First-principles data

Compound  Space group  Method  Result
C6H6N4Ni  Pbcn, #60  r2SCAN+rVV10  electron occupation of the 1s subshell per hydrogen atom 0.7; occupied H 1s band centre relative to the VBM -7.18 eV
GaInMgSe4  I-4, #82  r2SCAN+rVV10  electron occupation of the 5s subshell per indium atom 1.0; occupied In 5s band centre relative to the VBM -5.58 eV; electron occupation of the 5p subshell per indium atom 1.6; electron occupation of the 4s subshell per gallium atom 1.0; occupied Ga 4s band centre relative to the VBM -6.75 eV; electron occupation of the 4p subshell per gallium atom 1.8
Bi4Pd8S  Pmm2, #25  r2SCAN meta-GGA  electron occupation of the 4d subshell per palladium atom 9.3; mean energy of the filled palladium 4d states measured from the Fermi level -2.76 eV; electron occupation of the 6s subshell per bismuth atom 1.8; mean energy of the filled bismuth 6s states measured from the Fermi level -11.03 eV; electron occupation of the 6p subshell per bismuth atom 3.0; mean energy of the filled bismuth 6p states measured from the Fermi level -3.71 eV
PuSe2  P4/nmm  r2SCAN meta-GGA  electron occupation of the 6d subshell per plutonium atom 2.1; electron occupation of the 5f subshell per plutonium atom 5.4; mean energy of the filled plutonium 5f states measured from the Fermi level -1.29 eV; electron occupation of the 4p subshell per selenium atom 4.3; mean energy of the filled selenium 4p states measured from the Fermi level -3.37 eV